Crystal & Symmetry & System & Method & Remark & Result & experiment \\
\hline
cubic Hf3N4 & #220 & Li interstitial, in equilibrium with the phases into which the crystal would decompose & r²SCAN with HSE06 band edges & - & formation energy at the VBM for charge state +1 4.05 eV; formation energy at the VBM for charge state 0 5.99 eV & - \\
tetragonal Sm2Ti2O5S2 & #139 & N-for-O substitution, site 8g at 0 0.5 0.1, in the growth that favours it most & r²SCAN with HSE06 band edges & - & formation energy at the VBM for charge state +1 2.96 eV; formation energy at the VBM for charge state 0 2.30 eV; formation energy at the VBM for charge state -1 2.30 eV & - \\
CuAlTe2 & I-42d & interstitial Cu & r²SCAN+rVV10 with HSE06 band edges & - & spectral width of the emission at T = 300 K (h⁺ capture, initial q = 0) 0.32 eV & - \\
CsAsSe2 & Pbca & interstitial As, in the growth that favours it most & r²SCAN+rVV10 with HSE06 band edges & further charges may be stable; From another starting structure this defect rearranged the whole cell, so a lower form exists, its energies are upper limits, and its levels may be wrong & defect formation energy at mid-gap 1.43 eV & - \\
(10-11)-oriented hexagonal Ca5As3 surface & #193 & outermost layer Ca, subsurface As & r²SCAN+rVV10 & - & vacuum work function 2.50 eV & - \\
hexagonal Ce3Ru4Al12 & #194 & neutral vacant Ce site, Ce-rich & DFT (r2SCAN) & - & formation energy without structural relaxation 3.55 eV; ΔM_tot 1.1 Bohr magnetons & - \\
(021)-oriented orthorhombic Ca2LaRh surface & #63 & outermost layer La, subsurface Rh & DFT (r2SCAN) & - & γ_surf 0.62 J m-2 & - \\
SrBe2N2 & I4/mcm & Li on Sr's site & r²SCAN with HSE06 band edges & further charges may be stable & acceptor ionization energy (0/-) 0.50 eV; (0/-) charge transition level below the CBM 2.57 eV & - \\
(100)-oriented monoclinic CaZrSiO5 surface & #15 & outermost layer O, subsurface O and CaZrSiO & DFT (r2SCAN) & - & γ_surf 0.88 J m-2 & - \\
monoclinic CoSeO3·H2O & #14 & - & r²SCAN+U+rVV10 & - & exfoliation energy per unit area 15.8 meV Å⁻²; E_exf per atom 27 meV per atom; monolayer ionization potential 5.83 eV; χ (monolayer) 2.27 eV & - \\
4H-SiC & P63mc & F on C's site next to a vacancy of C & hybrid DFT (HSE06) & shallow levels aren't counted & highest charge state in which the defect is stable 3 e; lowest stable charge state q_min -1 e & - \\
C6H6CdN10O2S & P-1 & (010) surface, ending in H over half a plane of H and O & r²SCAN+rVV10 & - & vertical relaxation of surface hydrogen (negative towards the centre of the slab) -0.03 angstrom & - \\
Ge2Se3S & Cm & (40-1) surface, ending in Se over S, from the bulk band edges & hybrid DFT (HSE06) & - & valence band maximum below the vacuum level 6.59 eV & - \\
(10-10)-oriented hexagonal PuRu3B2 surface & #191 & outermost layer PuRu, subsurface B & DFT (r2SCAN) & - & vacuum work function 3.70 eV & - \\
(20-1)-oriented monoclinic Ca3Ag2In4 surface & #12 & outermost layer Ag, subsurface Ca & DFT (r2SCAN) & - & vacuum work function 3.59 eV & - \\
(110)-oriented monoclinic AgInTeS surface & #9 & outermost layer Te, subsurface In, from the bulk band edges & r²SCAN+rVV10 & - & electron affinity χ 4.73 eV & - \\
brannerite-type MgV2O6 & #12 & Mo-for-vanadium substitution & r²SCAN with HSE06 band edges & - & ZPL (h⁺ capture at q = 0) 3.28 eV; E_rel (h⁺ capture at q = 0) 0.50 eV; average phonon energy for hole capture in charge state 0 73 meV; Huang–Rhys factor S (lower bound, hole capture, q = 0) 6.8; classical hole capture barrier from the configuration coordinate diagram (initial charge 0) 3.90 eV; emission peak energy for radiative hole capture in charge state 0 2.78 eV & - \\
Ba2(O2)F2 & C2/m & (110) surface, ending in BaF over O & DFT (r2SCAN) & - & γ_surf 0.59 J m-2 & - \\
(11-1)-oriented monoclinic SrGeS3 surface & #12 & outermost layer S, subsurface S and GeS, from the bulk band edges & r²SCAN+rVV10 & - & electron affinity χ 3.82 eV & - \\
triclinic CaBi6V4O20 & #2 & H interstitial & hybrid DFT (HSE06) & - & (+/0) charge transition level above the VBM 2.56 eV; donor ionization energy (+/0) 1.42 eV & - \\
orthorhombic Ba4AgAuO6 & #63 & Au on the Ba site, site 8g at 0.15 0.93 0.25 & r²SCAN with HSE06 band edges & further charges may be stable & zero-phonon line (ZPL) for electron capture at q = 0 2.26 eV; Franck–Condon shift for electron capture at charge 0 0.40 eV; mean phonon energy Eph for capture of an electron by the 0 charge state 47 meV; lower limit of the Huang-Rhys parameter for electron capture at q = 0 8.6; configuration-coordinate crossing-point barrier for electron capture by the 0 charge state 2.15 eV; luminescence peak if a centre of charge 0 captures an electron radiatively 1.86 eV & - \\
Sr2ScGaO5 & Ima2 & Ga on Sc's site, in the growth that favours it most & r²SCAN with HSE06 band edges & - & defect formation energy at mid-gap 0.02 eV & - \\
triclinic Rb3GePSe7 & #2 & Sb-for-Se substitution, site 2i at 0.04 0.93 0.69 & r²SCAN+rVV10 with HSE06 band edges & - & ZPL (h⁺ capture at q = -1) 1.45 eV; E_rel (h⁺ capture at q = -1) 0.28 eV; average phonon energy for hole capture in charge state -1 27 meV; classical hole capture barrier from the configuration coordinate diagram (initial charge -1) 1.21 eV; emission peak energy for radiative hole capture in charge state -1 1.17 eV; spectral width of the emission at T = 300 K (h⁺ capture, initial q = -1) 0.30 eV & - \\
Sr2WO5 & C2/c & (11-2) surface, ending in O over 2 O, 2 O and 2 Sr, from the bulk band edges & hybrid DFT (HSE06) & - & electron affinity χ 2.98 eV & - \\
CdS & P63mc & (21-30) surface, ending in half a plane of CdS over CdS, from the bulk band edges & hybrid DFT (HSE06) & - & electron affinity χ 4.53 eV & CdS (wurtzite, P63mc): electron affinity = 4.73 eV \\
(10-11)-oriented hexagonal Ca6GaN5 surface & #193 & outermost layer CaN, subsurface Ca & DFT (r2SCAN) & - & γ_surf 1.44 J m-2 & - \\
ZnNiO2 & R-3m & (10-11) surface, ending in half a plane of Zn over O, from the bulk band edges & r²SCAN+U & - & electron affinity χ 2.54 eV & - \\
tetragonal MgBeS2 & #122 & Fe-for-Mg substitution & r²SCAN with HSE06 band edges & further charges may be stable & full width at half maximum of the emission band at 300 K for electron capture at charge +1 0.39 eV & - \\
GaAs & - & Ge migration by the interstitial mechanism, zinc-blende, charge +2 & RPA+ on r²SCAN's orbitals & - & ΔEm for three-dimensional migration 1.34 eV & - \\
Co2Si & Pnma & dilute B solute on Si's site & DFT (r2SCAN) & with a chemical potential of -0.96 eV for the replaced atom & solution energy relative to the elemental solute 0.47 eV & - \\
(110)-oriented orthorhombic ordered Mg0.25Zn0.75O surface & #31 & outermost layer ZnO, subsurface ZnO, ZnO and MgO & DFT (r2SCAN) & - & vertical relaxation of surface oxygen (negative towards the centre of the slab) 0.00 angstrom; vertical relaxation of surface zinc (negative towards the centre of the slab) -0.24 angstrom & - \\
KLiYF5 & P21/c & (100) surface, ending in KF over F & DFT (r2SCAN) & - & vertical relaxation of surface potassium (negative towards the centre of the slab) -0.12 angstrom; vertical relaxation of surface fluorine (negative towards the centre of the slab) 0.17 angstrom & - \\